Simulation summary

r²SCAN predicts that a Zn atom (bonded to 4 O; 3.67 Å from the defect) at an O vacancy (charge 0; the missing O was bonded to 1 In and 2 Ga; nearest metals Ga at 1.6 Å, In at 1.7 Å, Ga at 2.5 Å, Zn at 3.0 Å and Ga at 3.5 Å) in low-density a-InGaZnO4 (ρ = 5.53 g/cm³) (remark: not checked against measurements; a learned potential made the glass; with the core hole its sign may differ) has an initial-state Zn 1s core-level shift (CLS) from the mean Zn binding energy in the defect-free film of -0.24 eV and a Zn 1s binding energy shift in the initial-state approximation, relative to the same atom without the defect of 0.03 eV.